| Formula | Symmetry | System | Method | Remark | Surface energy [J/m²] |
|---|---|---|---|---|---|
| Zn4Ag | I4/mmm | (001)-oriented surface, film thickness 9.6 Å | HSE06 | doubtful: it includes the strain energy of another functional's geometry | 1.04 |
| La3RhPt2In3 | P-62m | (10-10) surface, 19.9 Å film | r²SCAN | - | 1.14 |
| GeSc2Te4 | I-4m2 | (100)-oriented surface, film thickness 5.8 Å | r²SCAN | - | 0.20 |
| Hg2ZnS3 | Cmc21 | (100) surface, 6.0 Å film | HSE06 | - | 0.23 |